DFT results

Formula; Space group; Theory; Formation energy [eV per atom]; measured
monoclinic K5As4; C2/m; r2SCAN+rVV10; -0.59; formation enthalpy = -452.7 kJ/mol (298 K)
tetragonal Li2CaRu3P3; P4/nmm; r²SCAN; -0.86; -
cubic RbAgF3; Pm-3m; r²SCAN; -2.07; -
rhombohedral Cs7Th6Cl31; R-3; r2SCAN+rVV10; -2.54; -